| Crystal | Space group | Case | Theory | Remark | Formation energy per atom [eV per atom] |
|---|---|---|---|---|---|
| chromium disulfide | I-42d | - | TPSS | doubtful: it includes the strain energy of another functional's geometry | -0.28 |
| WMoSi$_{2}$C$_{4}$ | P3m1 | 2 + 2 superlattice | LAK | doubtful: it includes the strain energy of another functional's geometry | 0.31 |